DFT results

formula & space group & method & result \\
\hline
orthorhombic MgHg$_{2}$S$_{3}$ & #44 & r2SCAN+rVV10 & shear modulus 15 GPa; Young's modulus 42 GPa \\
monoclinic Ge$_{4}$SiO$_{4}$TeSe$_{5}$ & #5 & DFT-r2SCAN & net magnetic moment 0.0 μB per atom \\